DFT results

crystal & symmetry & case & theory & remark & result \\
\hline
isolated system of one neutral magnesium atom and one neutral rhodium atom & - & lowest-energy electronic state found & scalar-relativistic r²SCAN & - & highest occupied orbital eigenvalue ε_H at 1.1 Å -3.22 eV; highest occupied orbital eigenvalue ε_H at 1.2 Å -3.60 eV; highest occupied orbital eigenvalue ε_H at 1.3 Å -4.21 eV; highest occupied orbital eigenvalue ε_H at 1.4 Å -4.54 eV; highest occupied orbital eigenvalue ε_H at 1.5 Å -4.36 eV; highest occupied orbital eigenvalue ε_H at 1.6 Å -4.53 eV \\
bare Mo(110) slab & - & O atom (in ClMoO; bonded to Mo, and to 3 Mo of the surface) of reacted MoOCl4 (split into ClMoO (on Mo) and 3 × Cl (on Mo)), at a coverage of 0.89/nm² & r²SCAN ΔSCF on r²SCAN+rVV10 geometries & not checked against measurements; other products may be lower & O 1s binding energy shift relative to O bonded to Mo in gas-phase MoOCl4 (work function of the adsorbate-free surface added) -3.71 eV; O 1s initial-state shift vs. Mo-bound O in MoOCl4(g), adsorbate-free surface work function added -1.23 eV; O 1s final-state shift (screening part only) vs. Mo-bonded O in MoOCl4(g), after adding the adsorbate-free surface work function -2.48 eV \\
a free-standing (112) film of 8 cation layers cut from tetragonal (P42/nmc) Hf0.5Zr0.5O2 & - & indexed on a 3.6 × 3.6 × 5.2 Å cell, Hf and Zr in alternate planes, at +3% biaxial strain, bare & HSE06 on r²SCAN+rVV10 geometries & not checked against measurements; it may have no barrier to the lower form; only metastable; the k-mesh can miss a band edge & ionization energy averaged over both surfaces 7.08 eV; average electron affinity (EA) of the top and bottom surfaces 1.85 eV; computed energy gap (counting any surface states) 5.23 eV \\
atomic silicon incorporated interstitially just below the Al-terminated (110) facet of Al3Ta & - & areal silicon concentration 1.4 nm⁻², lowest-energy configuration with the atom 2.15–5 Å below the surface & RPBE on rescaled rev-vdW-DF2 geometries & the same calculation in rev-vdW-DF2 missed its lab check on pure metals; metastable, as a structure with a displaced host atom lies over 1 eV lower; reference state: metastable, as a structure with a displaced host atom lies lower & energy relative to adsorbed Si 2.64 eV \\
CH3C(CH)(O)C(CH)CH2(ads) on Ru(10-11) & - & - & r²SCAN+rVV10//rev-vdW-DF2 & the same calculation in rev-vdW-DF2 missed its lab check & formation energy E_f with respect to gaseous CH4, H2O and H2 5.22 eV \\
Pca21-phase Hf0.5Zr0.5O2 doped with 3.12% La and 3.12% Ga (cation-site basis) and containing 1.56% compensating O vacancies (O-site basis) & - & fully relaxed, single Hf15Zr15LaGaO63 SQS & r²SCAN+rVV10 & not checked against measurements & cell parameter a 5.253 Å; cell length b 5.031 Å; c-axis length 5.084 Å \\
gaseous Ir(NH3) & - & name: ammineiridium & ωB97M-V//ωB97X-D3(BJ) & - & change in cation energy upon geometry optimization from the neutral structure -0.02 eV \\
the reaction HCl* → Cl* + H* on Si-terminated C54-TiSi2(111) precovered with 7.3 Cl per nm² & - & 1.36 nm² cell & harmonic transition-state theory on r²SCAN+rVV10//rev-vdW-DF2 & the same calculation in rev-vdW-DF2 missed its lab check on clean surfaces' barriers; the surface itself rearranges; the layer rearranges into a lower form than its reference; the layer has a lower arrangement that the search missed; counts from the reactant's rearranged layer; the top may be too high, as its layer is in a higher form than the reactant's; may include a further rebuilding of the surface & base-10 logarithm of the forward reaction rate constant in s⁻¹ at 200 °C 10.3; base-10 logarithm of the forward reaction rate constant in s⁻¹ at 300 °C 10.5; base-10 logarithm of the forward reaction rate constant in s⁻¹ at 400 °C 10.6 \\
Si(100)-(2×1):H, one H per surface dimer atom & - & reaction Si-H* + BCl3 → Si-BCl2* + HCl (ligand exchange on a hydrogen-ended surface), 1.18 nm² simulation cell & ωB97M-V//r²SCAN+rVV10 with a CCSD(T) cluster correction & not checked against measurements & E_ads of the unreacted molecule (negative = bound) -0.32 eV; E(separated products) − E(separated reactants) 0.49 eV; ΔE_rxn from the separated reactants to the adsorbed products, prior to desorption 0.31 eV; ΔE_des of the gaseous product 0.18 eV \\
unimolecular decomposition of CoCl(CO)2(g) to Co(CO)2(g) and Cl(g) & - & - & r²SCAN-D4//ωB97X-D3(BJ) & not checked against measurements; the double hybrid and the other functionals disagree & ΔE_diss(0 K) 3.90 eV \\
the reaction CH2NH* → CH2* + NH* on Si-terminated tetragonal WSi2(112) & - & - & rev-vdW-DF2 & not checked against measurements; the surface itself rearranges & reaction energy at infinite separation of the adsorbed species -0.60 eV \\
amorphous indium gallium zinc oxide with an atomic ratio of In:Ga:Zn = 1:1:2 & - & O atom (bonded to 1 In, 1 Ga and 1 Zn; 1.75 Å from the defect) at interstitial H (charge +1; as a hydroxyl; nearest metals Zn at 2.6 Å, In at 2.6 Å, In at 2.8 Å, Zn at 2.8 Å and Ga at 3.0 Å) & LAK on r²SCAN geometries & such values missed their lab check; a learned potential made the glass & C_Q(¹⁷O) 2.97 MHz \\
gas-phase reaction Rh(thd)(C2H4)2 → Rh(thd)(C2H4) + C2H4 & - & thd: 2,2,6,6-tetramethyl-3,5-heptanedionato & ωB97M(2)//PBE0-D3(BJ) & not checked against measurements & bond dissociation enthalpy at 298 K 189.0 kJ mol⁻¹ \\
gaseous ZrO(OH) & - & name: hydroxooxozirconium & ωB97M-V//ωB97X-D3(BJ) & not checked against measurements & first vertical ionization energy 6.70 eV; IP_ad 6.61 eV; electron affinity (vertical) 1.16 eV; adiabatic electron affinity EA_ad 1.22 eV; VDE of the anion 1.26 eV \\
substitutional Yb on the Ga site at the 180° domain wall lying in the (10-10) plane of wurtzite GaN & - & zigzag IDB*, defect charge 0 e, 1 defect/99 Å² of domain wall, wall constrained to stay flat while moving & r²SCAN on r²SCAN+rVV10 geometries & not checked against measurements & easier-direction activation barrier for a domain-wall step across the defect 3.353 eV; activation energy of the single wall step that crosses the defect, taken in the harder direction 3.515 eV; overall migration barrier of the domain wall past the defect in the easier direction 3.519 eV; overall migration barrier of the domain wall past the defect in the harder direction 3.537 eV; domain-wall propagation barrier in the absence of the defect, at equal wall area 3.418 eV \\
indium zinc oxide (amorphous, 1 In per 2 Zn) & - & O atom (bonded to 4 Zn; 3.78 Å from the defect) at interstitial H (charge -1; as H on metal; nearest metals Zn at 1.7 Å, Zn at 1.7 Å, Zn at 1.8 Å, Zn at 2.8 Å and In at 3.2 Å) & HSE06 on r²SCAN geometries & such values missed their lab check; a learned potential made the glass; it may ionize in a larger cell; usually not the lowest form at this charge & C_Q(¹⁷O) -1.09 MHz \\
gas-phase reaction SeH(NEt2) → SeH(NHEt) + C2H4 & - & - & transition-state theory on PBE0-D3(BJ) & not checked against measurements & log10 of the HPL rate constant k∞ in s⁻¹ at 200 °C -15.6; log10 of the HPL rate constant k∞ in s⁻¹ at 300 °C -10.4; log10 of the HPL rate constant k∞ in s⁻¹ at 400 °C -6.8 \\
dissociation of adsorbed CH2NH2 into CHNH2* and H* on Al-terminated Al3Ti(110) & - & - & harmonic transition-state theory on optB88-vdW//rev-vdW-DF2 & the same calculation in rev-vdW-DF2 missed its lab check on barriers & base-10 logarithm of the forward reaction rate constant in s⁻¹ at 200 °C 3.3; base-10 logarithm of the forward reaction rate constant in s⁻¹ at 300 °C 4.9; base-10 logarithm of the forward reaction rate constant in s⁻¹ at 400 °C 6.1; common logarithm of the rate constant of the back reaction in s⁻¹ per site, at 300 °C and unit coverages 10.2 \\
magnesium and hafnium co-doped AlN, hexagonal BN-like polymorph with planarity enforced, 4.17% and 4.17% of cation sites respectively & - & fully relaxed, single Al44Mg2Hf2N48 SQS & r²SCAN+rVV10 & - & effective coordination of N atoms 4.6; mean bond length at N sites 1.958 Å \\
amorphous HfO2 surface with an OH density of 6.7 nm⁻² & - & bis(ethylcyclopentadienyl)ruthenium adsorbed on a full inhibitor layer of 3-hexyne (bound by hexyne + H* → C6H11*; 2.5 per nm²), 1.19 nm² periodic slab model & transition-state theory on optB88-vdW//r²SCAN+rVV10 & not checked against measurements; one patch of a glass that a learned potential made; with estimated vibrations & Arrhenius activation energy of molecular desorption at 250 °C 0.86 eV; log10 of the first-order rate constant for molecular desorption in s⁻¹ at 150 °C 7.9; log10 of the first-order rate constant for molecular desorption in s⁻¹ at 250 °C 9.9; log10 of the first-order rate constant for molecular desorption in s⁻¹ at 350 °C 11.2 \\
cyclo[C(CH2CH3)CH2CH2CH2CH] adsorbed on Si-terminated CoSi2(111) & - & - & optB88-vdW//rev-vdW-DF2 & the same calculation in rev-vdW-DF2 missed its lab check & adsorption energy, with more negative values meaning stronger binding -0.83 eV; formation energy relative to CH4(g) and H2(g) 5.05 eV \\
anatase TiO2 & I41/amd & interstitial W, in the growth that favours it most, with chemical potentials relative to the elements of 0 eV for W & r²SCAN with HSE06 band edges & a lower state may be missing; not checked against measurements & E_form at the VBM (q = +4) -10.57 eV; E_form at the VBM (q = +3) -7.40 eV; E_form at the VBM (q = +2) -4.30 eV \\
clean α-Al2O3(0001) & - & surface O atom (bonded to 3 Al, and to Hf of the adsorbate; 0.2 Å below the adsorbate-free surface's top heavy atom; one of 2 alike) beside the adsorbed product of the step HfCl4 → HfCl3* + Cl*, at a coverage of 0.73/nm² & PBEsol ΔSCF on r²SCAN+rVV10 geometries & its lab check passed, but had no case like this; the product may have lower forms & O 1s core ionization energy (relative to the vacuum level of the surface with no adsorbate, calibrated using one experimental peak) 536.23 eV; XPS chemical shift of O 1s from the substrate component 0.77 eV \\
amorphous Ta2O5 surface with an OH density of 4.7 nm⁻² & - & MoCl5 adsorbed on a full inhibitor layer of bis(dimethylamino)dimethylsilane (bound by SiMe2(NMe2)2 + H* → SiC4H12N* + C2H7N; 3.1 per nm²), less one molecule per cell,, in-plane cell area 1.27 nm², pressure of the gas 10 Pa & transition-state theory on rev-vdW-DF2//r²SCAN+rVV10 & not checked against measurements; one patch of a glass that a learned potential made; the adsorbed precursor is ionized, so this holds only at about one per cell; the slab has a lower form; with estimated vibrations & lg θ_eq for molecular adsorption at 400 °C, with no reactions considered -7.2 \\